Calculated properties

r2SCAN gives tetragonal MoRh3Pt12 (P4/mmm) an electronic density of states at the Fermi level N(E_F) of 1.37 per eV per atom.

r2SCAN predicts that hexagonal TiRhGe (P-62m) has an electronic density of states at the Fermi level N(E_F) of 0.83 per eV per atom.

r2SCAN predicts that ZrNiIn2 (Cmcm) has an electronic density of states at the Fermi level N(E_F) of 0.43 per eV per atom.

r2SCAN gives tetragonal Sc4RhPt3 (P4/mmm) an electronic density of states at the Fermi level N(E_F) of 0.53 per eV per atom.

r2SCAN gives Sr4ZnIn3 (P4/mmm) an electronic density of states at the Fermi level N(E_F) of 0.56 per eV per atom.

r2SCAN predicts that monoclinic Zr3CoGa3 (C2/m) has an electronic density of states at the Fermi level N(E_F) of 0.52 per eV per atom.

r2SCAN gives hexagonal MnCuGa (P-62m) an electronic density of states at the Fermi level N(E_F) of 0.37 per eV per atom.

r2SCAN predicts that tetragonal Ag2Au6Zn (P4_2/mnm) has an electronic density of states at the Fermi level N(E_F) of 0.27 per eV per atom.

r2SCAN predicts that orthorhombic VIrGa (Cmcm) has an electronic density of states at the Fermi level N(E_F) of 0.50 per eV per atom.

r2SCAN predicts that MoNiRhPt (I-4m2) has an electronic density of states at the Fermi level N(E_F) of 0.73 per eV per atom.

r2SCAN predicts that hexagonal Sc2Fe3Si (P6_3/mmc) has an electronic density of states at the Fermi level N(E_F) of 0.20 per eV per atom.

r2SCAN predicts that orthorhombic Gd2OsB6 (Pbam) has an electronic density of states at the Fermi level N(E_F) of 0.054 per eV per atom.

r2SCAN gives TaFeNi (Imma) an electronic density of states at the Fermi level N(E_F) of 1.17 per eV per atom.

r2SCAN+rVV10 predicts that SrY6OsBr12 (R-3) has an electronic density of states at the Fermi level N(E_F) of 0.22 per eV per atom.

r2SCAN predicts that tetragonal YScMgCo (P4mm) has an electronic density of states at the Fermi level N(E_F) of 0.31 per eV per atom.

r2SCAN gives tetragonal La2CoCu (P4/mmm) an electronic density of states at the Fermi level N(E_F) of 0.79 per eV per atom.

r2SCAN+rVV10 predicts that tetragonal CaLaBi6 (P4/mmm) has an electronic density of states at the Fermi level N(E_F) of 0.48 per eV per atom.

r2SCAN gives hexagonal Y3Ag3Ge2Si (P-62m) an electronic density of states at the Fermi level N(E_F) of 0.10 per eV per atom.

r2SCAN gives orthorhombic Ti6FeIn2 (Amm2) an electronic density of states at the Fermi level N(E_F) of 0.77 per eV per atom.

r2SCAN gives trigonal VCrGeC (P-3m1) an electronic density of states at the Fermi level N(E_F) of 0.51 per eV per atom.

r2SCAN gives orthorhombic SrAgGe2 (Pnma) an electronic density of states at the Fermi level N(E_F) of 0.26 per eV per atom.

r2SCAN+rVV10 gives SbTe2 (Cmce) an electronic density of states at the Fermi level N(E_F) of 0.49 per eV per atom.

r2SCAN predicts that hexagonal La5YIn3 (P6_3/mcm) has an electronic density of states at the Fermi level N(E_F) of 1.02 per eV per atom.

r2SCAN+rVV10 gives BaNiPuSe3 (Cmcm) an electronic density of states at the Fermi level N(E_F) of 0.54 per eV per atom.

r2SCAN gives La2Ru3Ir (R-3m) an electronic density of states at the Fermi level N(E_F) of 0.96 per eV per atom.

r2SCAN gives tetragonal Sc2AgAl9 (P4/mmm) an electronic density of states at the Fermi level N(E_F) of 0.33 per eV per atom.

r2SCAN gives La2CuSi3 (Fmmm) an electronic density of states at the Fermi level N(E_F) of 0.31 per eV per atom.

r2SCAN+U+rVV10 gives monoclinic Cu2RhBr6 (C2/m) an electronic density of states at the Fermi level N(E_F) of 0.51 per eV per atom.

r2SCAN gives orthorhombic LuRhIn (Pnma) an electronic density of states at the Fermi level N(E_F) of 0.44 per eV per atom.

r2SCAN predicts that tetragonal LaPdAgAl2 (P4/nmm) has an electronic density of states at the Fermi level N(E_F) of 0.64 per eV per atom.

r2SCAN predicts that tetragonal YCuZnGe2 (I-4m2) has an electronic density of states at the Fermi level N(E_F) of 0.48 per eV per atom.

r2SCAN gives tetragonal SrFeIrP2 (I-4m2) an electronic density of states at the Fermi level N(E_F) of 0.75 per eV per atom.